HSE06 gives In4Rh2IrBa (R-3m) (+1.5% (11-20) biaxial strain) a calculated band gap of 0.00 eV.
r2SCANh predicts that Ti3SrO7 (P2_1/m) (uniaxially strained by +2% along [100]) has a calculated band gap of 3.74 eV.
HSE06 predicts that Mo5Al (Cmmm) (-0.75% (010) biaxial strain) has a calculated band gap of 0.00 eV.
PBEsol+DMFT predicts that Co4Ni (Immm) (-2% biaxial strain in the (100) plane) has a calculated band gap of 0.00 eV.
WC predicts that Pb2AlNbO6 (Fm-3m) has a calculated band gap of 2.53 eV.
HSE12s predicts that NiCo3Mn4 (Amm2) has a calculated band gap of 0.00 eV.
PBEsol predicts that Pb3SeTe2 (P-3m1) has a calculated band gap of 0.45 eV.
TASK gives GaAl3BP5 (Cm) a calculated band gap of 1.69 eV.
TM gives Cd2Hg2S3Te (Cm) (at the lattice parameters of Hg2Zn2S3Te) (remark: doubtful: the gap is so narrow that the bands may be crossed or inverted) a calculated band gap of 0.06 eV.
PBEsol gives PbGeS2O8 (R-3m) a calculated band gap of 2.99 eV.
LDA predicts that AlInN2 (P-4m2) (under an applied pressure of 2 GPa) has a calculated band gap of 1.22 eV. Measurements on Al0.5In0.5N (alloy, wurtzite, P63mc) find an optical gap of 2.56 eV (film, sputtered on sapphire, degenerate n-type 10^20-10^21 cm-3, Burstein-Moss shifted).
HSE06 predicts that Bi2La2Cs2S (I4/mmm) has a calculated band gap of 0.00 eV.